DFT results

## TlSe-type TlInTe$_{2}$, Pb$_\text{Tl}$, 1 in 8
DFT-PBE results
unit-cell edge length a: 8.624 Å
cell parameter along the c axis: 7.308 Å
average distance from the dopant site to its 10 nearest neighbors: 3.607 Å
lattice volume change on a per-atom basis: -1.763 %

## GeSiO4 (space group C2221), (110) surface, 10.0 Å film
vdW-DF-cx results
calculated band gap: 3.8 eV